Q: What does r2SCAN+U give for RbBe2UCl8 (R-3)?
A: The net magnetization is 0.25 μB/atom.

Q: What does DFT-r2SCAN give for Sc2CoCuGa4 (Amm2)?
A: The absolute value of the nuclear quadrupole coupling constant of copper is 15.7 MHz and the maximum copper nuclear quadrupole resonance (NQR) frequency is 8.03 MHz.